Within DFT-LDA, the zirconium diphosphate (001) surface (Pnnm) (film 5.4 angstroms in thickness) (remark: doubtful: it includes the strain energy of another functional's geometry) is found to have an E_surf of 1.1 J/m2.

the Cu2RhMg3 (10-10) surface (P-3m1) (film 15.2 angstroms in thickness) was studied in DFT (r2SCAN), where its E_surf equals 1.3 J/m2.

the CuPdSr3 (010) surface (P2_1/m) (film 8.3 angstroms in thickness) was studied in r2SCAN+rVV10, where its E_surf equals 0.8 J/m2.

Within DFT (r2SCAN), the RhV (001) surface (P2/m) (film 19.5 angstroms in thickness) is found to have an E_surf of 2.6 J/m2.

The (110) surface of MnP-type PtGe (Pnma) (7.8 Å film) was studied in hybrid DFT (HSE06) (remark: doubtful: it includes the strain energy of another functional's geometry), where its E_surf equals 1.4 J/m2.

the Pd2ZrLaSb2 (11-20) surface (P-3m1) (film 9.1 angstroms in thickness) was studied in DFT (PBEsol), where its E_surf equals 1.3 J/m2.

Within PET-OMAD-S (machine-learned potential), the (100) surface of ScNbSi (P4/nmm) (9.6 Å film) is found to have an E_surf of 2.0 J/m2.

the CuAg4Mg5 (110) surface (P4/mmm) (film 9.1 angstroms in thickness) was studied in DFT (PBEsol), where its E_surf equals 1.0 J/m2.

The (100) surface of Ti6CoCu (I4/mmm) (10.5 Å film) was studied in DFT-LDA (remark: doubtful: it includes the strain energy of another functional's geometry), where its E_surf equals 2.2 J/m2.

Within DFT (PBEsol), the CuIrB (010) surface (Fdd2) (film 9.9 angstroms in thickness) is found to have an E_surf of 2.1 J/m2.

Within HSE12, the HfMgSb (001) surface (P4/nmm) (film 7.3 angstroms in thickness) (remark: doubtful: it includes the strain energy of another functional's geometry) is found to have an E_surf of 0.6 J/m2.

the MoW2TaP4 (11-20) surface (P-6m2) (film 8.1 angstroms in thickness) was studied in r2SCAN+SOC (remark: doubtful: it includes the strain energy of another functional's geometry), where its E_surf equals 2.6 J/m2.